Computed values

amorphous InGaZnO4, In atom (bonded to 7 O at 2.08 to 2.61 Å), quenched structure 7, no defects by r²SCAN with semicore states (remark: such values missed their lab check, which had only other elements; a learned potential made the glass) → ¹¹⁵In nuclear quadrupole coupling constant (C_Q) 294 MHz